Within DFT-PBEsol, orthorhombic tantalum tungsten arsenide (TaWAs$_2$) in Imm2 is found to have an isotropic aggregate V$_S$ of 2.852 km s⁻¹ and a Debye temperature from elastic constants of 371.7 K.

orthorhombic ordered Sn$_{0.75}$Si$_{0.25}$O$_2$ in Cmmm was studied in DFT-r2SCAN, where its lattice parameter along the a axis equals 6.521 Å, its lattice parameter b equals 6.535 Å, its c-axis lattice parameter equals 6.167 Å, its crystallographic density D$_x$ equals 6.473 g cm⁻³ and its avg. NN distance r$_{NN}$ equals 1.906 Å.

rhombohedral MoRu$_4$Co intermetallic in R3 (+1.6% isotropic strain within the (0001) plane) was studied in DFT-PBEsol, where its density of states N(E) averaged over approximately E$_F$ ± 0.2 eV equals 1.178 states/eV per atom, its E$_{strained}$ − E$_{unstrained}$ equals 12.07 meV atom⁻¹ and its average in-plane normal stress (+ tensile, − compressive) equals 8.919 GPa.

rhombohedral ordered PbSe$_{0.8}$Te$_{0.2}$ in R3m was studied in DFT (LDA) (remark: doubtful: the gap is so narrow that the bands may be inverted), where its electron band mass equals 0.31 m_0.

orthorhombic barium strontium hafnium oxide (Ba$_3$SrHf$_4$O$_{12}$) in Amm2 (+2.4% isotropic strain within the (001) plane) was studied in DFT-PBEsol, where its softest optical mode frequency at q = 0 (negative if unstable) equals -48.75 cm-1, its mean clamped-ion dielectric constant equals 4.683 and its directionally averaged long-wavelength refractive index equals 2.164.

Within PET-OMat-S (machine-learned potential), V2GaC in R-3m is found to have an isotropic shear modulus μ (Hill approximation) of 78.91 GPa, a modulus of elasticity (Hill average) of 200.6 GPa, a relative energy E$_{rel}$ (reference: R3m structure) of 41.32 meV atom⁻¹, a Poisson's ratio (Hill) of 0.271, a longitudinal wave velocity of the polycrystalline aggregate of 6.332 km s⁻¹ and an isotropic aggregate V$_S$ of 3.549 km s⁻¹.

cubic NbTa$_2$ intermetallic in Fd$\bar{3}$m was studied in DFT-PBEsol (remark: without LO-TO splitting), where its highest Γ-point phonon frequency equals 274 cm-1.

chalcopyrite ZnGeSb$_2$ in I$\bar{4}$2d (+3% isotropic strain within the (001) plane) was studied in DFT (LDA), where its E$_{strained}$ − E$_{unstrained}$ equals 12.32 meV atom⁻¹ and its average in-plane normal stress (+ tensile, − compressive) equals 2.331 GPa.